DFT results

[ωB97M-V/C-PCM//B3LYP-D4] aqueous cleavage of the Si-O bond of Si(OH)2-O in the ring Si(OH)2O(Si(OH)2O)2 (a cluster model of strained SiO2) by acid hydrolysis with H3O⁺, 3 additional explicit water molecules, 1 M etchant, associative pathway, not the lowest path found (remark: this method missed its lab check; probably too high, as the hydronium must stay beside the bond): Gibbs energy of activation at 25 °C taken as the largest increase from the reactants or any preceding minimum = 92.1 kJ/mol
[PBE0-D3(BJ)/SMD//B3LYP-D4] oxidation of Si(SiH3)2(OH)-SiH3 (a cluster analogue of silicon) at its Si-Si linkage by H2O2 plus HCl in aqueous media, 3 further explicit waters, etchant at 1 mol/L, its parts already together, an alternative to the lowest path found, one-step oxidation (remark: this method missed its lab check): Gibbs energy of activation at 25 °C taken as the largest increase from the reactants or any preceding minimum = 109.3 kJ/mol
[r2SCAN-D4/SMD//B3LYP-D4] the aqueous cleavage of the Si-O bond of SiF3-OSi(OH)3 (a cluster model of SiO2) by HO2⁻ (keeping its O-O bond), 3 further explicit waters, etchant at 1 mol/L, an alternative to the lowest path found, associative path (remark: this method missed its lab check; the vibrations don't confirm a saddle): Gibbs energy of activation at 25 °C taken as the largest increase from the reactants or any preceding minimum = 50.1 kJ/mol
[PBE0-D3(BJ)/SMD//B3LYP-D4] the aqueous oxidation of the Ge-Si bond of Ge(OSiH3)3-SiH3 (a cluster model of SiGe under its native oxide) by H2O2, 3 further explicit waters, etchant at 1 mol/L, multistep oxidation (remark: this method missed its lab check; ωB97M-V's barriers for Ge and SiGe are far above those from measured etch rates): Gibbs energy of activation at 25 °C taken as the largest increase from the reactants or any preceding minimum = 74.4 kJ/mol, base-10 logarithm of the per-bond Eyring rate in s⁻¹ at 25 °C and an etchant concentration of 1 mol L⁻¹ = -0.2
[LC-ωPBE-D3(BJ)/SMD//B3LYP-D4] aqueous cleavage of the Si-O bond of Si(OH)3-OAs(OH)2 (a cluster model of arsenic-doped oxide) by F⁻, associative attack at 1 molar etchant, with 3 more water molecules included explicitly (remark: this method missed its lab check): Gibbs energy of activation at 25 °C taken as the largest increase from the reactants or any preceding minimum = 49.4 kJ/mol, base-10 logarithm of the per-bond Eyring rate in s⁻¹ at 25 °C and an etchant concentration of 1 mol L⁻¹ = 4.1
[DLPNO-CCSD(T)/CBS//B3LYP-D4 plus ωB97M-V/SMD solvation] aqueous oxidation of the Si-B bond of Si(OH)3-BH3⁻ (a cluster model of boron-doped silicon) by H2O2, microsolvated by 3 additional waters, 1 mol/L etchant, concerted oxidation (remark: this method missed its lab check; B3LYP-D4 and ωB97M-V disagree, so the saddle may be misplaced): Gibbs energy of activation at 25 °C taken as the largest increase from the reactants or any preceding minimum = 121.1 kJ/mol, base-10 logarithm of the per-bond Eyring rate in s⁻¹ at 25 °C and an etchant concentration of 1 mol L⁻¹ = -8.4
[LC-ωPBE-D3(BJ)/SMD//B3LYP-D4] aqueous cleavage of the Si-O bond of Si(OH)-O at a bridgehead of the cage Si(OSiH2O)3SiH (a cluster model of SiO2) by acid hydrolysis with H3O⁺, associative attack at 1 molar etchant, with 3 more water molecules included explicitly (remark: this method missed its lab check; probably too high, as the hydronium must stay beside the bond): Gibbs energy of activation at 25 °C taken as the largest increase from the reactants or any preceding minimum = 88.9 kJ/mol, base-10 logarithm of the per-bond Eyring rate in s⁻¹ at 25 °C and an etchant concentration of 1 mol L⁻¹ = -2.8
[ωB97M-V/SMD//B3LYP-D4] Si-H bond breaking by aqueous OH⁻ etchant on silicon (Si(SiH3)2(OH)-H cluster model), associative attack at 1 molar etchant, with 3 more water molecules included explicitly (remark: this method missed its lab check): Gibbs energy of activation at 25 °C taken as the largest increase from the reactants or any preceding minimum = 52.0 kJ/mol, base-10 logarithm of the per-bond Eyring rate in s⁻¹ at 25 °C and an etchant concentration of 1 mol L⁻¹ = 3.7, Eyring log(k_2/M⁻¹ s⁻¹) per bond at 25 °C and infinite dilution = 6.1
[LC-ωPBE-D3(BJ)/SMD//B3LYP-D4] acid hydrolysis of the Ge–O bond in the SiGe cluster model GeH2(SiH3)-OH by aqueous H3O⁺, associative attack at 1 molar etchant, with 3 more water molecules included explicitly (remark: this method missed its lab check): Gibbs energy of activation at 25 °C taken as the largest increase from the reactants or any preceding minimum = 32.7 kJ/mol, base-10 logarithm of the per-bond Eyring rate in s⁻¹ at 25 °C and an etchant concentration of 1 mol L⁻¹ = 7.1
[ωB97M-V/C-PCM//B3LYP-D4] splitting of Ge(OH)3-OSiH3 (model cluster for the oxide of SiGe) at its Ge–O bond with OH⁻ as the etchant in aqueous medium, associative attack at 1 molar etchant, with 3 more water molecules included explicitly (remark: this method missed its lab check): Gibbs energy of activation at 25 °C taken as the largest increase from the reactants or any preceding minimum = 31.8 kJ/mol, base-10 logarithm of the per-bond Eyring rate in s⁻¹ at 25 °C and an etchant concentration of 1 mol L⁻¹ = 7.2
[ωB97M-V/SMD//B3LYP-D4] Si–Si bond cleavage in the silicon cluster model SiH(SiH3)2-SiH3 by HF and H3O⁺ in aqueous solution, extra explicit H2O: 3, etchant: 1 mol/L, preassociated, mechanism: associative (remark: this method missed its lab check): Gibbs energy of activation at 25 °C taken as the largest increase from the reactants or any preceding minimum = 145.8 kJ/mol, log10 of the reaction rate per bond in 1/s from the Eyring equation at 25 °C with the preassociated etchant complex at 1 M = -12.7
[ωB97M-V/C-PCM//B3LYP-D4] aqueous cleavage of the Si-O bond of SiF2-O in the ring SiF2O(SiH2O)4 (a cluster model of SiO2) by water, neat H₂O, 3 added explicit H₂O, associative route other than the lowest-lying one located (remark: this method missed its lab check): Gibbs energy of activation at 25 °C taken as the largest increase from the reactants or any preceding minimum = 57.8 kJ/mol
[r2SCAN-D4/SMD//B3LYP-D4] aqueous-phase Si–O bond scission by HF + H3O⁺ in the SiO2 model cluster Si(OH)3-OSi(OH)F2, associative mechanism, not the lowest pathway located, 3 additional explicit waters, preformed etchant complex at 1 mol/L (remark: this method missed its lab check): Gibbs energy of activation at 25 °C taken as the largest increase from the reactants or any preceding minimum = 56.0 kJ/mol
[PBE0-D3(BJ)/SMD//B3LYP-D4] aqueous oxidation of the Si-C bond of Si(OH)3-CH2SiH3 (a cluster model of SiC or SiCO) by H2O2 with F⁻, microsolvated by 3 additional waters, 1 M etchant with its components preassociated, oxidation via a stepwise route (remark: this method missed its lab check): Gibbs energy of activation at 25 °C taken as the largest increase from the reactants or any preceding minimum = 147.5 kJ/mol, log10 of the reaction rate per bond in 1/s from the Eyring equation at 25 °C with the preassociated etchant complex at 1 M = -13.1
[ωB97M-V/SMD//B3LYP-D4] reaction of the F⁻ anion with the silicon nitride model compound Si(NHSiH3)2(OH)-NHSiH3 to break the Si–N bond under aqueous conditions, associative attack at 1 molar etchant, with 3 more water molecules included explicitly (remark: this method missed its lab check; ωB97M-V's Si-N barriers are far below those from measured etch rates): Gibbs energy of activation at 25 °C taken as the largest increase from the reactants or any preceding minimum = 65.1 kJ/mol, base-10 logarithm of the per-bond Eyring rate in s⁻¹ at 25 °C and an etchant concentration of 1 mol L⁻¹ = 1.4, Eyring log(k_2/M⁻¹ s⁻¹) per bond at 25 °C and infinite dilution = 1.4
[ωB97M-V/C-PCM//B3LYP-D4] Ge–H oxidation reaction of GeF3-H with the HO2⁻ ion in aqueous solution, 3 extra explicit H2O, [etchant] = 1 M, multistep oxidation pathway (remark: this method missed its lab check; probably too high, as this functional overestimates saddles with a long O-O bond; ωB97M-V's barriers for Ge and SiGe are far above those from measured etch rates): ΔG‡(25 °C, largest rise from reactants or any earlier minimum, incl. off-path) = 114.6 kJ/mol, base-10 logarithm of the per-bond Eyring rate in s⁻¹ at 25 °C and an etchant concentration of 1 mol L⁻¹ = -7.3
[ωB97M-V/C-PCM//B3LYP-D4] aqueous reaction Si(NH2)(OH)2-N(SiH3)2 + HF + H3O⁺ (Si–N cleavage, silicon nitride cluster model), extra explicit H2O: 3, etchant: 1 mol/L, preassociated, mechanism: associative (remark: this method missed its lab check; probably overstates the barrier, as another protonated group would leave first; ωB97M-V's Si-N barriers are far below those from measured etch rates): Gibbs energy of activation at 25 °C taken as the largest increase from the reactants or any preceding minimum = 33.8 kJ/mol, log10 of the reaction rate per bond in 1/s from the Eyring equation at 25 °C with the preassociated etchant complex at 1 M = 6.9
[PBE0-D3(BJ)/SMD//B3LYP-D4] oxidation of the Si-Si bond in the silicon cluster model SiH2(OH)-SiF3 by H2O2 in aqueous solution, 3 extra explicit H2O, [etchant] = 1 M, multistep oxidation pathway (remark: this method missed its lab check): Gibbs energy of activation at 25 °C taken as the largest increase from the reactants or any preceding minimum = 36.3 kJ/mol, base-10 logarithm of the per-bond Eyring rate in s⁻¹ at 25 °C and an etchant concentration of 1 mol L⁻¹ = 6.4
[LC-ωPBE-D3(BJ)/SMD//B3LYP-D4] Si–O bond cleavage in Si(NH2)2(OH)-OSiH3 (silicon oxynitride cluster model) via acid hydrolysis with H3O⁺ in water, associative attack at 1 molar etchant, with 3 more water molecules included explicitly (remark: this method missed its lab check; probably overstates the barrier, as another protonated group would leave first): Gibbs energy of activation at 25 °C taken as the largest increase from the reactants or any preceding minimum = 57.8 kJ/mol, base-10 logarithm of the per-bond Eyring rate in s⁻¹ at 25 °C and an etchant concentration of 1 mol L⁻¹ = 2.7
[PBE0-D3(BJ)/SMD//B3LYP-D4] cleavage of the Si-N bond in Si(NH2)3-NHSiH3 (Si3N4 cluster model) by aqueous HF in the presence of acetic acid, associative mechanism, not the lowest pathway located, 3 additional explicit waters, preformed etchant complex at 1 mol/L (remark: this method missed its lab check; ωB97M-V's Si-N barriers are far below those from measured etch rates): Gibbs energy of activation at 25 °C taken as the largest increase from the reactants or any preceding minimum = 52.7 kJ/mol
[ωB97M-V/C-PCM//B3LYP-D4] the aqueous oxidation of the Al-Sb bond of Al(OH)2(H2O)-SbH2 (a cluster model of AlSb) by H2O2, 3 further explicit waters, etchant at 1 mol/L, an alternative to the lowest path found, multistep oxidation (remark: this method missed its lab check; the metal has fewer neighbors than in many solids, so may react far more easily than its film; the metal may hold too few waters; ωB97M-V's barriers on metals are below measured ones): Gibbs energy of activation at 25 °C taken as the largest increase from the reactants or any preceding minimum = 63.7 kJ/mol
[PBE0-D3(BJ)/SMD//B3LYP-D4] aqueous cleavage of the Si-F bond of Si(OSiH3)3-F (a cluster model of fluorinated SiO2) by HO2⁻ (keeping its O-O bond), associative attack at 1 molar etchant, with 3 more water molecules included explicitly (remark: this method missed its lab check): Gibbs energy of activation at 25 °C taken as the largest increase from the reactants or any preceding minimum = 34.5 kJ/mol, base-10 logarithm of the per-bond Eyring rate in s⁻¹ at 25 °C and an etchant concentration of 1 mol L⁻¹ = 6.7
[ωB97M-V/C-PCM//B3LYP-D4] rupture of the Si–N linkage upon H2PO4⁻ attack on Si(OH)3–N(SiH3)2 (a molecular model of silicon nitride) in aqueous media, 3 additional explicit water molecules, 1 M etchant, associative pathway, not the lowest path found (remark: this method missed its lab check; ωB97M-V's Si-N barriers are far below those from measured etch rates): Gibbs energy of activation at 25 °C taken as the largest increase from the reactants or any preceding minimum = 74.3 kJ/mol
[r2SCAN-D4/SMD//B3LYP-D4] Ge–F bond cleavage in Ge(OH)3-F by OH⁻ in aqueous solution, associative attack at 1 molar etchant, with 3 more water molecules included explicitly (remark: this method missed its lab check): Gibbs energy of activation at 25 °C taken as the largest increase from the reactants or any preceding minimum = 21.8 kJ/mol, base-10 logarithm of the per-bond Eyring rate in s⁻¹ at 25 °C and an etchant concentration of 1 mol L⁻¹ = 9.0
[r2SCAN-D4/SMD//B3LYP-D4] the aqueous cleavage of the Ge-O bond of GeCl(OH)2-OGeH3 (a cluster model of GeO2) by HCl, 3 further explicit waters, etchant at 1 mol/L, its parts already together, associative path (remark: this method missed its lab check): Gibbs energy of activation at 25 °C taken as the largest increase from the reactants or any preceding minimum = 35.6 kJ/mol, log10 of the reaction rate per bond in 1/s from the Eyring equation at 25 °C with the preassociated etchant complex at 1 M = 6.5
[r2SCAN-D4/SMD//B3LYP-D4] aqueous cleavage of the Si-Sb bond of SiH2(OH)-SbH2 (a cluster model of antimony-doped silicon) by water, extra explicit H2O: 3, medium: pure water, mechanism: direct with no adduct (remark: this method missed its lab check): Gibbs energy of activation at 25 °C taken as the largest increase from the reactants or any preceding minimum = 55.7 kJ/mol, lg(k/s⁻¹) per bond from Eyring theory in pure H2O at 25 °C = 3.0
[LC-ωPBE-D3(BJ)/SMD//B3LYP-D4] H2SO4-mediated Mo–O bond scission in the MoO3 model cluster MoO2(OH)-OMoO2OH in water, microsolvated by 3 additional H2O, c(preassociated etchant) = 1 mol/L, entering ligand first adds to the metal center (remark: this method missed its lab check; rough, as its top isn't a saddle; the metal has fewer neighbors than in many solids, so may react far more easily than its film; the metal may hold too few waters; ωB97M-V's barriers on metals are below measured ones; forms with a further bridge, which can be much lower, were left out): Gibbs energy of activation at 25 °C taken as the largest increase from the reactants or any preceding minimum = 45.5 kJ/mol, log10 of the reaction rate per bond in 1/s from the Eyring equation at 25 °C with the preassociated etchant complex at 1 M = 4.8
[LC-ωPBE-D3(BJ)/SMD//B3LYP-D4] aqueous-phase oxidation of Ga(OH)2(H2O)-AsH2 (a model cluster for GaAs) with H2O2 at the Ga-As bond, 3 extra explicit H2O, [etchant] = 1 M, multistep oxidation pathway (remark: this method missed its lab check; B3LYP-D4 and ωB97M-V disagree, so the saddle may be misplaced; the metal has fewer neighbors than in many solids, so may react far more easily than its film; the metal may hold too few waters; ωB97M-V's barriers on metals are below measured ones): Gibbs energy of activation at 25 °C taken as the largest increase from the reactants or any preceding minimum = 135.3 kJ/mol, base-10 logarithm of the per-bond Eyring rate in s⁻¹ at 25 °C and an etchant concentration of 1 mol L⁻¹ = -10.9
[ωB97M-V/C-PCM//B3LYP-D4] aqueous-phase oxidation of GeH(SiH3)F-SiH3 (a model cluster for SiGe) with H2O2 at the Ge-Si bond, 3 extra explicit H2O, [etchant] = 1 M, multistep oxidation pathway (remark: this method missed its lab check; ωB97M-V's barriers for Ge and SiGe are far above those from measured etch rates): Gibbs energy of activation at 25 °C taken as the largest increase from the reactants or any preceding minimum = 106.3 kJ/mol, base-10 logarithm of the per-bond Eyring rate in s⁻¹ at 25 °C and an etchant concentration of 1 mol L⁻¹ = -5.8
[ωB97M-V/SMD//B3LYP-D4] aqueous cleavage of the B-O bond of [B(OH)F2-OSiH3]⁻ (a cluster model of borosilicate glass) by acid hydrolysis with H3O⁺, 3 additional explicit water molecules, 1 M etchant, direct pathway without an adduct, not the lowest path found (remark: this method missed its lab check): Gibbs energy of activation at 25 °C taken as the largest increase from the reactants or any preceding minimum = 65.2 kJ/mol
[LC-ωPBE-D3(BJ)/SMD//B3LYP-D4] aqueous cleavage of the Si-N bond of Si(NH2)2-NH in the ring Si(NH2)2NH(SiH2NH) (a cluster model of silicon nitride) by water, neat H₂O, 3 added explicit H₂O, associative route other than the lowest-lying one located (remark: this method missed its lab check; ωB97M-V's Si-N barriers are far below those from measured etch rates): Gibbs energy of activation at 25 °C taken as the largest increase from the reactants or any preceding minimum = 66.2 kJ/mol
[r2SCAN-D4/SMD//B3LYP-D4] reaction in which HO2⁻ in water oxidizes the silicon–silicon bond of the Si model cluster Si(OH)3-SiH3, 2 extra explicit H2O, [etchant] = 1 M, multistep oxidation pathway (remark: this method missed its lab check): Gibbs energy of activation at 25 °C taken as the largest increase from the reactants or any preceding minimum = 28.1 kJ/mol, base-10 logarithm of the per-bond Eyring rate in s⁻¹ at 25 °C and an etchant concentration of 1 mol L⁻¹ = 7.9